Crystal  Symmetry  Theory  Result
Ir₂PdZn₄  I4/mmm, No. 139  r2SCAN  DOS at E_F 0.18 per eV per atom
BaIn₂Ir₄Sn₄  I4̄2m, No. 121  r2SCAN  in-plane electron effective mass m*_ab 0.68 m0; c-axis electron effective mass 0.70 m0
Cr₃GaMn₂O₈  R3̄m, No. 166  r2SCAN+U  magnetization 0.077 T
BaBiBr₆In  P3̄1c, No. 163  r2SCAN+rVV10  occupied In 5s band centre relative to the VBM -2.39 eV; In 5p PDOS per atom integrated over occupied states 0.8; Br 4p PDOS per atom integrated over occupied states 5.5; occupied Br 4p band centre relative to the VBM -2.45 eV